N at a subsurface interstitial site of the Si/Ti-terminated TiSi(210) surface, axes b < c < a, the most weakly bound atom of an adsorbed layer of 5.1 N atoms/nm² (5 per cell), with the others left on the surface, most stable site up to 2.15 Å deep by r2SCAN+rVV10 on rescaled rev-vdW-DF2 geometries (remark: the same calculation in rev-vdW-DF2 missed its lab check on pure metals) => energy relative to N on the surface 0.35 eV
a-In–Ga–Zn–O with cation ratio In:Ga:Zn = 1:1:4, In atom (bonded to 4 O and 1 H; to 4 O without the defect; 2.06 Å from the defect) at interstitial H (charge -1; as H on metal; nearest metals In at 1.8 Å, In at 2.1 Å, Zn at 2.2 Å, Zn at 2.4 Å and Zn at 3.2 Å) by LAK on r2SCAN geometries (remark: such values missed their lab check, which had only other elements; a learned potential made the glass; usually not the lowest form at this charge) => quadrupole coupling C_Q of ¹¹⁵In -138 MHz
the reaction CH3NC(CH3)O* → CH3CNCH3* + O* on Cu(111) by harmonic transition-state theory on rev-vdW-DF2 (remark: this method missed its lab check on barriers) => log10 of the forward rate constant in s⁻¹ (200 °C) -6.3, log10 of the forward rate constant in s⁻¹ (300 °C) -3.0, log10 of the forward rate constant in s⁻¹ (400 °C) -0.7, log10 of the backward rate constant in s⁻¹ (300 °C, per site at unit coverages) 7.6
bilayer of GaSe-type GaInS2 (S-Ga-In-S from the bottom) on ZrS2 midway between AbC AccA and AbC BaaB stacking, stacking listed bottom to top, anions in uppercase, layers strained to a common in-plane lattice constant by optB86b-vdW (remark: not checked against measurements) => energy relative to AbC AccA stacking 18.87 meV per unit cell, interlayer spacing between the facing atomic planes 3.133 Å, electrostatic potential step (vacuum above minus below) -358.8 mV
surface-bound Si(CH3)2(N(C(CH3)(NCH3))(CH3)) splitting into surface-bound Me-amd and Si(CH3)2 on Co(0001), Me-amd: N,N'-dimethylacetamidinate by rev-vdW-DF2 (remark: this method missed its lab check) => activation barrier from the adsorbed reactant 0.29 eV
SiH3CH3(ads) → CH3(ads) + SiH3(ads) on Si-terminated TiSi2(111) (C54 phase) precovered with 4.4×10¹⁴ CH3CH(CH3)O per cm², supercell area of 1.36 nm² by rev-vdW-DF2 (remark: not checked against measurements; the surface itself rearranges; the layer rearranges into a lower form than its reference; an adsorbed state may be short-lived; the layer rearranges into a higher form than its reference, and a lower one may exist; the layer has a lower arrangement that the search missed; the search may have missed a lower arrangement of the layer) => reaction energy (each species adsorbed separately) 0.87 eV
wurtzite AlN with Sr on 8.33% of the cation sites and Zr on 8.33% of the cation sites, stress-free, one quasi-random Al40Sr4Zr4N48 cell, uniform polarization reversal through the layered hexagonal structure by r2SCAN+rVV10 => volume per cation site (at the transition state) 21.88 Å³, c/a ratio (at the transition state) 1.278, computed band gap (at the transition state) 2.2 eV
alpha-quartz SiO2 in P3221, Ga on Si's site next to Zr on Si's site, charge 0, spin 1/2, about C1 symmetry, nucleus: Si with 4 O at 1.60 to 1.62 Å, 4.84 Å from the atom with the most spin by HSE06 (remark: HSE06, which gave the structure, may spread the hole too far; the isotropic part lacks core polarization) => principal ²⁹Si hyperfine value (smallest in size) 0.36 MHz, principal ²⁹Si hyperfine value (middle in size) 0.72 MHz, principal ²⁹Si hyperfine value (largest in size) 0.79 MHz
the reaction CH3CH(CH3)OH* → CH3C(CH3)OH* + H* on Ru(0001) precovered with 3.1 Me-amd per nm², 1.59 nm² cell, Me-amd: N,N'-dimethylacetamidinate by r2SCAN+rVV10//rev-vdW-DF2 (remark: the same calculation in rev-vdW-DF2 missed its lab check on clean surfaces' barriers; the barrier may be too high, as the path starts above the reactants' lowest state) => activation barrier from the adsorbed reactant 1.35 eV, energy of the transition state relative to the gas-phase reactant 0.89 eV
MgAl2O4 spinel in Fd-3m, no. 227, interstitial W by r2SCAN => Bader charge of the W atom (defect charge +4) 2.35 e, Bader charge of the W atom (defect charge +3) 1.89 e, Bader charge of the W atom (defect charge +2) 1.29 e, Bader charge of the W atom (defect charge +1) 0.48 e, Bader charge of the W atom (defect charge 0) -0.13 e, Bader charge of the W atom (defect charge -1) -0.80 e
zircon (ZrSiO4), P–vacancy complex (P_Si–V_Zr), charge 0, spin 1/2, about C1 symmetry, nucleus: Zr with 8 O at 1.97 to 2.38 Å, 2.38 Å from the atom with the most spin by r2SCAN on HSE06 geometries (remark: this charge is never the stable one) => quadrupole coupling eQVzz/h of ⁹¹Zr -47.5 MHz, net spin on the atom (in its Voronoi cell) -0.010 electrons
clean Nb(110) single-crystal surface, ordered monolayer of the phosphonic acid C8H19O3P (R-PO(OH)2 → RPO3H* + ½ H2, R = octyl), molecular coverage 5.21 nm⁻², 2 per periodic cell by rev-vdW-DF2 (remark: this kind of calculation missed its lab check) => monolayer thickness (from the uncoated surface's top atom to the molecules', not counting H) 12.6 Å
monoclinic ZrO2 in P21/c, S on O's site, charge +3, spin 1/2, on the O site with 3 Zr at a mean 2.09 Å, about C1 symmetry, nucleus: O with 3 Zr at 2.06 to 2.17 Å, 2.54 Å from the atom with the most spin by HSE06 (remark: this charge is never the stable one) => isotropic ¹⁷O hyperfine coupling a -17.7 MHz, axial ¹⁷O hyperfine coupling b (A∥ = a + 2b) -14.7 MHz, quadrupole coupling eQVzz/h of ¹⁷O -1.07 MHz, field-gradient asymmetry η 0.88, net spin on the atom (in its Voronoi cell) 0.088 electrons, net s spin on the atom (in its PAW sphere) 0.003 electrons
cubic As1 In4 P3 in P-43m, no. 215, interstitial Ag, ordered alloy, elemental reference states for all atomic chemical potentials by HSE06 (remark: a lower state may be missing; not checked against measurements) => formation energy with Fermi level in mid gap 1.11 eV, most stable charge with Fermi level in mid gap 1 e, formation energy with Fermi level at valence band top (charge +1) 0.54 eV
TiN in Fm-3m, (153) surface, unreconstructed, vicinal to Ti-ended (111), lowest-energy edge termination in PBEsol at midway chemical potentials, whose least coordinated atom is Ti with 3 neighbours, with 1 more N atom per period than the crystal and its terraces would have by RPBE on rescaled PBEsol geometries (remark: not checked against measurements) => work function 3.1 eV [measured: TiN (Fm-3m): work function 3.74 eV (approximate value)]
germanium–germanium bond cleavage of Ge(OH)3–GeH3 by HF with H3O⁺ in water, modelling germanium, microsolvated by 3 additional H2O, c(preassociated etchant) = 1 mol/L, associative path by ωB97M-V/C-PCM//B3LYP-D4 (remark: this method missed its lab check; ωB97M-V's barriers for Ge and SiGe are far above those from measured etch rates) => Gibbs energy barrier at 25 °C (largest rise from the reactants or any minimum reached first) 206.3 kJ/mol, log10 of the Eyring rate per bond in s⁻¹ (25 °C, 1 mol/L of preassociated etchant) -23.3
CF2CCHC(CF2)OH on the (101) face of Al/Cu-terminated θ-CuAl2 by r2SCAN+rVV10//rev-vdW-DF2 (remark: the same calculation in rev-vdW-DF2 missed its lab check on binding energies) => harmonic free energy of adsorption at 10 Pa (200 °C) -1.21 eV, harmonic free energy of adsorption at 10 Pa (300 °C) -0.90 eV, harmonic free energy of adsorption at 10 Pa (400 °C) -0.59 eV
cubic C1 Ta1 in Fm-3m, no. 225, unsupported nanowire of diameter 1.27 nm with its axis along [110], made, 36 atoms per unit cell, composition Ta18C18 by r2SCAN (remark: magnetic here, unlike the bulk, perhaps spuriously) => mean change in bond length on relaxing from the ideal cut -1.5 %, largest distance between nuclei across the wire 11.6 Å
hydroxylated α-Al2O3(0001) slab carrying 15.3 bridging OH groups per square nanometer of surface, surface O atom (bonded to 2 Al, and to Sb of the adsorbate; accepting an H bond from O; level with the adsorbate-free surface's top heavy atom) beside the adsorbed product of the step O-H* + SbCl3 → O-SbCl2* + HCl, adsorbed at an areal density of 0.73/nm² by r2SCAN ΔSCF on r2SCAN+rVV10 geometries (remark: its lab check passed, but had no case like this; the product may have lower forms) => initial-state part of the O 1s shift (relative to the substrate's own line) 0.53 eV
addition reaction CrO2Cl2 + NH3 → Cr(NH2O)(OH)Cl2 in the gas phase by transition-state theory with Eckart tunneling on PW6B95-D3(BJ)//ωB97X-D3(BJ) (remark: not checked against measurements; spin-contaminated; part of the path wasn't followed, so the barrier may be higher; one step's saddle wasn't found in DFT; needs a change of spin, so may be far slower; may be far slower at low pressure) => log10 of the rate constant in cm³ molecule⁻¹ s⁻¹ (100 °C, singlet path, high-pressure limit) -23.9, log10 of the rate constant in cm³ molecule⁻¹ s⁻¹ (200 °C, singlet path, high-pressure limit) -21.6, log10 of the rate constant in cm³ molecule⁻¹ s⁻¹ (300 °C, singlet path, high-pressure limit) -20.1, log10 of the rate constant in cm³ molecule⁻¹ s⁻¹ (400 °C, singlet path, high-pressure limit) -18.9
Ga-Zn-O in the amorphous phase (Ga:Zn at. ratio 2:1), O atom (bonded to 3 Ga; 2.54 Å from the defect) at interstitial H (charge +1; as a hydroxyl; nearest metals Zn at 2.3 Å, Ga at 2.4 Å, Zn at 2.8 Å, Ga at 3.0 Å and Ga at 3.1 Å) by HSE06 on r2SCAN geometries (remark: such values missed their lab check; a learned potential made the glass) => quadrupole coupling C_Q of ¹⁷O 6.01 MHz
H/Si(100)-(2×1) at 1 ML coverage (one H on each dimerized Si), band of the symmetric N-C stretch of CH2 bonded to C and N (mixed with the C-C stretch of CH3 bonded to C; rock of CH3 bonded to C; the higher in wavenumber of 2 such; one mode per cell) at the reacting site after the step Si-H* + Hf(NEt2)4 → Si-Hf(NEt2)3* + HNEt2, 1.2 nm² surface cell by rev-vdW-DF2 (remark: the product may have lower forms) => harmonic wavenumber 862 cm-1
isolated Zr adatom on Mo(211) by transition-state theory on RPBE with r2SCAN+rVV10's prefactor (remark: the same calculation in r2SCAN+rVV10 missed its lab check on barriers) => rate per path of hopping in the second easiest direction (25 °C) 8e-27 s⁻¹, rate per path of hopping in the second easiest direction (100 °C) 5e-19 s⁻¹, rate per path of hopping in the second easiest direction (250 °C) 3.9e-10 s⁻¹, rate per path of hopping in the second easiest direction (400 °C) 3.3e-05 s⁻¹
wurtzite AlN in P63mc, C on N's site next to Mg on Al's site, charge +1, spin 1/2, about C1 symmetry, nucleus: Al with 4 N at 1.87 to 1.96 Å, 2.91 Å from the atom with the most spin by PBEsol on HSE06 geometries (remark: this charge is never the stable one) => quadrupole coupling eQVzz/h of ²⁷Al 8.32 MHz, net spin on the atom (in its Voronoi cell) 0.019 electrons